First-principles data

Crystal  Space group  Case  Functional  Remark  Result
wurtzite AlN with 33.3% Lu on the cation sublattice  -  (0001) thin film, in-plane biaxial strain 0%, one Al32Lu16N48 quasirandom supercell, homogeneous ferroelectric switching along the path through the planar h-BN-like configuration  r²SCAN+rVV10  this method missed its lab check; real films switch at far lower fields  intrinsic coercive field from the maximum slope of the switching path, forward 27.8 MV/cm; intrinsic switching field from the maximum slope of the energy path, backward 27.8 MV/cm
gaseous As(iPr)Cl2  -  name: dichloro(isopropyl)arsine  ωB97M-V//ωB97X-D3(BJ)  -  As(4p) character of the hole left by vertical ionisation 36 %; Cl(3p) character of the hole left by vertical ionisation 28 %; C(2p) character of the hole left by vertical ionisation 21 %; As(4s) character of the hole left by vertical ionisation 9 %; H(1s) character of the hole left by vertical ionisation 5 %; r_rms (ionized orbital, vertical ionization) 2.0 Å
clean ruthenium (0001) surface  -  reaction HfCp(NMe2)3 → C11H22HfN3* + H* (by C-H scission; HfCp(NMe2)3 = (cyclopentadienyl)tris(dimethylamido)hafnium) at a full inhibitor layer of hexanethiol (bound by HexSH → C6H13S* + ½ H2; 5.7 per nm²), simulation cell cross-section 1.57 nm²  r²SCAN+rVV10  not checked against measurements; from a constrained structure, not a true saddle; the inhibitors move aside, over an unknown barrier  transition-state energy referenced to the reactants at infinite separation 6.85 eV; activation energy from the adsorbed state 7.33 eV; transition-state energy difference between the inhibited and uninhibited surfaces (inhibited − uninhibited, each at its best site) 9.91 eV
α-quartz silicon dioxide  P3221  Cu in an interstitial position, charge 0, spin 1/2, about C2 symmetry, nucleus: Cu with 2 O at 2.15 to 2.16 Å and 1 Si at 2.33 Å, part of the defect and with the most spin  PBEsol on HSE06 geometries  transition-metal guests' couplings missed their lab check; this charge is never the stable one; much of the isotropic part may be the PAW potential's error; the orbital term is left out, and may be large  ⁶³Cu isotropic hyperfine constant 4013 MHz
*(CH3)2NNH2 → *CH3N(CH2)NH2 + *H over Rh(111)  -  -  harmonic transition-state theory on optB88-vdW//rev-vdW-DF2  the same calculation in rev-vdW-DF2 missed its lab check on barriers  lg(k_fwd/s⁻¹) at 200 °C 5.3; lg(k_fwd/s⁻¹) at 300 °C 6.6; lg(k_fwd/s⁻¹) at 400 °C 7.5; log10 of the reverse rate constant in s⁻¹ at 300 °C, per site at unit coverages 4.7; base-10 logarithm of the reactive sticking coefficient at 300 °C 0.0
sapphire (aluminium oxide)  -  Ag at the Al position, charge -2, atom: O with 3 Al at 1.77 to 1.86 Å and 1 Ag at 2.08 Å, 2.1 Å from the defect  r²SCAN ΔSCF  such values missed their lab check  O 1s binding energy shift with respect to the pristine bulk -1.59 eV; O 1s initial-state CLS vs. defect-free bulk -1.53 eV; final-state term of the O 1s CLS (referenced to the defect-free bulk) -0.06 eV
InGaZnO4  P2/m  Mg on Zn's site next to interstitial O, Ga and Zn ordered in rows, charge +2  r²SCAN  -  Bader charge of one O atom 3.8 Å from the defect center -1.29 e; Bader charge of one Ga atom 3.8 Å from the defect center 1.92 e; Bader charge of one Zn atom 4.0 Å from the defect center 1.32 e; Bader charge of one O atom 4.0 Å from the defect center -1.29 e
XeF2 adsorbed on bare Si(100), with buckled dimers (p(2×2))  -  coverage 0.85 per nm², reacted: split into Xe (unbound) and 2 × F (on Si), 2 Xe-F bonds opened  r²SCAN+rVV10  -  min. d(F–Si), adsorbate F to surface Si 1.61 Å